Calculations on InSb3O6(PO4)2 (R-3m) with rev-vdW-DF2 yield a theoretical smallest valence-to-conduction band separation at the same k-point of 2.05 eV.

With HSE06, we obtain for LiHf2O4F (Cmcm) a theoretical Eg of 6.81 eV.

Calculations on the H_i defect in half-Heusler TiCoAs (F-43m) with r2SCAN yield a binding energy Eb of one inserted H atom of -1.68 eV, a ΔV on adding one H atom of 3.7 Å3 and a change in total magnetic moment of the cell on adding one H atom of 1 μ_B.

Calculations on NaPaO3 (R3c) with r2SCAN yield a shear modulus of 55 GPa and an elastic modulus (E) of 139 GPa.

With r2SCAN, we obtain for LiScTi2O6 (R3) an average volume per atom of 10.5 Å³ per atom.

Calculations on Mg2SnSiN4 (Pc) with r²SCAN+rVV10 yield a bulk modulus B0 of 159 GPa.

With r2SCAN, we obtain for ThFeSn (F-43m) a heat of formation of -0.19 eV atom⁻¹.

With PET-MAD corrected by r²SCAN, by classical dynamics, we obtain for ZnIn2TiO6 (Pmmn) (element: O, temperature: 1200, vacancies: 2) an activation energy for O diffusion with 2% O vacancies from MD with a DFT-corrected potential of 1.39 eV.

With r2SCAN, we obtain for Cu3ScS3 (R-3) a heat of formation of -0.94 eV atom⁻¹.

With r²SCAN+U, we obtain for Na6BaHf2Ti6O20 (R-3) a density of 4.69 g/cm^3 and an energy relative to competing phases of 59 meV atom⁻¹.

Calculations on Cs2Y2S3 (R-3m) with r²SCAN+rVV10 yield a density of 3.96 g/cm^3, an energy relative to competing phases of 53 meV atom⁻¹, an atomization energy per atom of 4.63 eV atom⁻¹ and a density of states at the Fermi level of 0.37 per eV per atom.

Calculations on BiSc3(BO3)4 (R-3) with derived from HSE06, and from the study of self-trapping (r²SCAN, with the carrier's self-interaction removed), with any spin-orbit correction yield a theoretical self-trapped electron level above the VBM (any SOC correction included in the gap) of 2.82 eV.

With r2SCAN, we obtain for a (102) slab of famatinite-type Cu3AsSe4 an adsorption energy E_ads of H at the r2SCAN level of -0.31 eV.

Calculations on CsHgCl3 (P32) with r2SCAN yield an ε_elec from r2SCAN of 3.58.

With r2SCAN, we obtain for Ta7PtB8 (Pmmn) a heat of formation of -0.83 eV atom⁻¹.

Calculations on PtSbAs (P213) with r2SCAN yield a magnetization M of 0.00 μB per atom.

Calculations on CsRb2Bi2Nb3O12 (R32) with r2SCAN yield an average volume per atom of 19.9 Å³ per atom.

With r2SCAN, we obtain for Ta2MnSi6 (Immm) a density of 7.91 g/cm^3, an energy relative to competing phases of 109 meV atom⁻¹, an atomization energy per atom of 5.52 eV atom⁻¹ and a density of states at the Fermi level of 0.22 per eV per atom.

Calculations on Ca3MgHfSi3O12 (Ia-3) with HSE06 yield a theoretical Eg of 5.96 eV.

With the study of adsorption in HSE06+D4 (starting from r²SCAN's structures), we obtain for a (012) slab of NiPd3Ge4 (P21/m) an energy of adsorption of CO from the D4-corrected HSE06 hybrid functional of -1.14 eV.

With r2SCAN, we obtain for Ir3O8 (R-3) a density of 9.98 g/cm^3, an energy relative to competing phases of 156 meV atom⁻¹, an atomization energy per atom of 4.63 eV atom⁻¹ and a density of states at the Fermi level of 0.50 per eV per atom.

With r²SCAN+rVV10, we obtain for LiAlGeSe4 (I-4) a magnetization M of 0.00 μB per atom.

With r²SCAN+rVV10, we obtain for ordered TaGa2.5Al0.5 (I-4m2) a theoretical Eg of 0.00 eV.

Calculations on a (001) slab of scheelite-type lanthanum arsenate (against: GaN) with r2SCAN yield a semilocal ionization energy of 7.44 eV and an electron affinity (semilocal DFT) of 2.44 eV.

With r2SCAN, we obtain for a (0001) slab of Mg2PtSi (P63/mmc) a specific surface energy of 0.90 J/m^2.

With r²SCAN+rVV10, we obtain for a (10-10) slab of GaWO3(OH)3 (P63) a specific surface energy of 0.69 J/m^2.

With r²SCAN+U, we obtain for Ni2Mo3O12 (C2/c) an average volume per atom of 15.6 Å³ per atom.

With band alignment in G0W0 (on r²SCAN's bands), we obtain for a (110) slab of LiAgF4 (Cmc21) a G0W0 ionization potential of 10.65 eV and an electron affinity χ at the G_0W_0 level of 5.88 eV.

With r2SCAN, we obtain for Ta5W2C5 (P4/nmm) a bulk modulus B0 of 331 GPa.

Calculations on ZrTl2 (P4/mmm) with r2SCAN yield a maximum on-site magnetic moment of 0.32 μ_B, a spontaneous magnetization of 0.00 T, a modulus of the electron spin polarization P(EF) of 0.00 % and an E(lowest non-FM order) − E(FM) of -9 meV per magnetic atom.

With r²SCAN+rVV10, we obtain for ordered CdTe0.75Se0.25 (P-43m) a heat of formation of -0.56 eV atom⁻¹.

Calculations on the (118) surface of ZrGa2 (I41/amd) with r2SCAN yield a specific surface energy of 1.42 J/m^2.